Computed values

At the PBEsol level, Rh2NiAl3 [P4/mmm] shows a resistivity at 300 K of 10.1 μΩ cm.
At the r2SCAN level, Sc6In2O [Fm-3m] shows a resistivity at 300 K of 64.4 μΩ cm.